| crystal | symmetry | functional | colour CIELAB (L*) | colour CIELAB (a*) | colour CIELAB (b*) | colour CIELAB (C*) |
|---|---|---|---|---|---|---|
| orthorhombic CuPt₂Mg₈ | Immm, No. 71 | r2SCAN | 83 | 2 | -2 | 3 |
| tetragonal Cu₃BSe₄ | I4̄2m, No. 121 | r2SCAN | 43 | 44 | 11 | 45 |
| cubic RhFe₄Ti | F4̄3m, No. 216 | r2SCAN | 82 | 2 | 8 | 8 |
| Ba2NiIrIn4 | Amm2 | r2SCAN | 74 | 7 | 0.00 | 7 |
| tetragonal PtSi | I4/mcm, No. 140 | r2SCAN | 64 | -3 | -10 | 11 |
| tetragonal In₂Ag₂Ba | I4/mmm, No. 139 | r2SCAN | 82 | -1 | 4 | 4 |
| Y2Pd5Cu5 | Pmmm | r2SCAN | 81 | 1 | 4 | 4 |
| tetragonal La₂O | P4/mmm, No. 123 | r2SCAN | 87 | -1 | 5 | 5 |
| tetragonal Ag₂SrNaTe₄ | I4mm, No. 107 | r2SCAN+rVV10 | 55 | 23 | 5 | 23 |
| tetragonal NdSbTe | P4/nmm, No. 129 | r2SCAN+rVV10 | 62 | 6 | -12 | 13 |
| rhombohedral AlAu₄Sc₂La | R3̄m, No. 166 | r2SCAN | 79 | 4 | 12 | 13 |
| Ca2Pt4CuAl3 | P-4m2 | r2SCAN | 83 | -2 | 9 | 9 |